Ga7AlS8 [P3m1] was studied in rSCAN (remark: doubtful: it includes the strain energy of another functional's geometry), where its ΔE<sub>f</sub> equals -0.82 eV per atom.
RhTa<sub>3</sub> [Cmcm] was studied in HSE06 hybrid DFT, where its ΔE<sub>f</sub> equals -0.29 eV per atom.
ZnSnMg<sub>2</sub>O<sub>4</sub> [P2/m] was studied in SCAN, where its ΔE<sub>f</sub> equals -1.94 eV per atom.
Within RPA@r²SCAN, MgNiPtTi [F-43m] is found to have a ΔE<sub>f</sub> of -0.61 eV per atom.